First-principles data

tetragonal strontium titanium oxide [I4/mcm], Ti-site Co (Co_{Ti}), defect charge -2, electron spin 3/2, point symmetry close to C_i / DD-PBE0 on HSE06 geometries (remark: some of the distortion may be the host's own) / total cobalt spin population: 2.69 electrons / total oxygen spin population: 0.26 electrons / total strontium spin population: -0.01 electrons / total titanium spin population: 0.06 electrons
hexagonal lanthanum(III) oxide [P-3m1], La-site Co (Co_{La}), +2 charge state, spin-3, near-Cs symmetry / DD-PBE0 on HSE06 geometries (remark: a lower, rearranged state exists) / total cobalt spin population: 3.22 electrons / total lanthanum spin population: 0.02 electrons / total oxygen spin population: 2.76 electrons